Computed values

- Si in Fd-3m, ordered alloy with B substituting for 1 of 32 Si atoms, neutral Si31B supercell, space group I-43m, uniaxial tension along [111], all other stress components relaxed: HSE06 on r2SCAN geometries (remark: not checked against measurements; a rough estimate, from a coarse k-mesh; earlier instabilities weren't tested) ideal tensile strength estimated at the r2SCAN peak strain 24.4 GPa